DFT results

[r2SCAN+rVV10 shifted to the HSE06 gap] Ga2GeSe6 [C2/c]: computed E_onset − Eg = 0.09 eV, energy at which direct absorption first reaches 10 per micrometre = 2.82 eV, linear absorption coefficient (direct transitions, 589 nm) = 0.00 per μm, photovoltaic efficiency limit of a 0.5 μm film from direct optical transitions = 13.3 %
[r2SCAN+rVV10 shifted to the HSE06 gap] sodium cerium protactinium sulfide (Na3Ce3PaS8) [R-3m]: computed E_onset − Eg = 0.09 eV, energy at which direct absorption first reaches 10 per micrometre = 1.79 eV, linear absorption coefficient (direct transitions, 589 nm) = 7.9 per μm, photovoltaic efficiency limit of a 0.5 μm film from direct optical transitions = 25.7 %